Computed values

Calculations on a free-standing 0.47 nm thick (110) film of Nb (Im-3m) (2 atomic layers) with PBEsol + non-self-consistent spin-orbit coupling on rescaled r²SCAN geometries yield a density of states at the Fermi level of 1.42 states/(eV atom).

Calculations on scandium atoms randomly occupying aluminum lattice sites in scandium trialuminide (Al3Sc) (No. 221) (2.9 per 100 lattice sites, or 4% of the Al sites) with r²SCAN on PBEsol geometries yield a density of states at the Fermi level of 0.37 states/(eV atom).

With PBEsol on rescaled r²SCAN geometries, we obtain for a free-standing (100) nanofilm (thickness 0.75 nm) of ruthenium aluminide (RuAl) (No. 221) (5 atomic layers, both faces Al-terminated) a density of states at the Fermi level of 0.201 states/(eV atom).

With PBEsol on rescaled r²SCAN geometries, we obtain for an isolated [100] nanowire with a diameter of 0.62 nm, made of molybdenum (Mo) (No. 229) (6 atoms per repeat) a density of states at the Fermi level of 0.984 states/(eV atom).

With RPBE on rescaled r²SCAN geometries, we obtain for an isolated [111] nanowire with a diameter of 0.75 nm, made of aluminum (Al) (No. 225) (19 atoms per repeat) a density of states at the Fermi level of 0.441 states/(eV atom).

With PBEsol, we obtain for antisite disorder in TiSi2 (Fddd) (long-range order parameter 0.51, where 1 is ordered and 0 random) (remark: the lattice partly rebuilt itself on relaxing; a cell changed shape, which a film might not allow; not fully relaxed) a density of states at the Fermi level of 0.52 states/(eV atom) and an energy above the perfect crystal of 0.314 eV/atom.

Calculations on randomly placed interstitial O atoms in IrSi (Pnma) (3.0 per 100 lattice sites) with PBEsol yield a density of states at the Fermi level of 0.31 states/(eV atom).

Calculations on randomly distributed Cu vacancies in copper dialuminide (CuAl2) (No. 140) (6.2 per 100 lattice sites, or 19% of the Cu sites) with r²SCAN on PBEsol geometries yield a density of states at the Fermi level of 0.35 states/(eV atom).

With r2SCAN, we obtain for an isolated [110] nanowire with a diameter of 0.55 nm, made of silver (Ag) (No. 225) (4 atoms per repeat) a density of states at the Fermi level of 0.251 states/(eV atom).

Calculations on randomly placed O atoms on N sites in W2N (I41/amd) (3.1 per 100 lattice sites, or 9% of the N sites) with r²SCAN on PBEsol geometries yield a density of states at the Fermi level of 0.53 states/(eV atom).

With LDA on PBEsol geometries, we obtain for randomly distributed H interstitials in cobalt (Co) (No. 194) (3.1 per 100 lattice sites, begun with parallel moments) a density of states at the Fermi level of 0.84 states/(eV atom).

With r²SCAN on PBEsol geometries, we obtain for randomly distributed Hf vacancies in hafnium nitride (HfN) (No. 225) (5.8 per 100 lattice sites, or 12% of the Hf sites) a density of states at the Fermi level of 0.21 states/(eV atom).

With RPBE on rescaled r²SCAN geometries, we obtain for a free-standing (110) nanofilm (thickness 0.61 nm) of nickel monoaluminide (NiAl) (No. 221) (3 atomic layers, with 8.6 O atoms/nm² adsorbed in an ordered layer on the top face) a density of states at the Fermi level (per atom of the conductor) of 0.494 states/(eV atom).

With RPBE on rescaled r²SCAN geometries, we obtain for an isolated [111] nanowire with a diameter of 1.04 nm, made of rhodium silicide (RhSi) (No. 198) (54 atoms per repeat, as Rh27Si27) (remark: partly reconstructed from the ideal cut) a density of states at the Fermi level of 0.577 states/(eV atom).

With PBEsol on rescaled r²SCAN geometries, we obtain for an isolated [110] nanowire with a diameter of 0.98 nm, made of IrAl (No. 221) (24 atoms per repeat, as Al12Ir12) a density of states at the Fermi level of 0.671 states/(eV atom).

Calculations on randomly distributed Si vacancies in yttrium monosilicide (YSi) (No. 63) (6.2 per 100 lattice sites, or 12% of the Si sites) with LDA on PBEsol geometries (remark: run without spin, though such a defect may be magnetic) yield a density of states at the Fermi level of 0.71 states/(eV atom).